First-principles data

ordered Mg0.5Zn0.5O in Pmc21, No. 26 / DFT-r2SCAN (remark: without LO-TO splitting) / maximum zone-center phonon frequency (no LO-TO splitting) 559 1/cm
ordered Ta0.5Nb0.5 in Cmme, No. 67 / DFT (LDA) / electronic DOS in a window of about ±0.2 eV centered on the Fermi energy 1.493 states/eV per atom / Fermi-surface average of vF 4.328 10⁵ m/s
CaPbSO6 in P312 / HISS+SOC / wavenumber of the lowest-lying optical phonon at the Brillouin zone centre (negative if imaginary) 83.70 1/cm
TiNbMoZn in P4mm, -2% uniaxial strain along [001] / DFT-PBEsol / wavenumber of the lowest-lying optical phonon at the Brillouin zone centre (negative if imaginary) 150.7 1/cm
V-Fe-Ni compound VFe2Ni in R-3m, No. 166 / PBEsol+SOC / electronic DOS in a window of about ±0.2 eV centered on the Fermi energy 1.232 states/eV per atom / maximum local spin moment 2.140 Bohr magnetons / magnitude of the largest atomic orbital magnetic moment 0.080 Bohr magnetons
Y-Sc-Au compound YSc2Au3 in P4/mmm, No. 123 / DFT-PBEsol / elastic constant C33 162.0 GPa / elastic constant C44 41.19 GPa / polarization-averaged intraband plasma energy 4.931 eV / Drude ħω_p (ab-plane component) 5.465 eV / c-axis Drude plasma frequency 3.634 eV / direction-averaged resistivity scaling figure of merit (ρ0λ) 10.97 10⁻¹⁶ Ω m²
Ca4PBiBr2 in P2/m, No. 10 / PET-OMAD-S (machine-learned potential) / enthalpy of formation -1.46 eV atom⁻¹
HfV2C3 in P-3m1 / LAK / atomic volume 10.3 Å^3/atom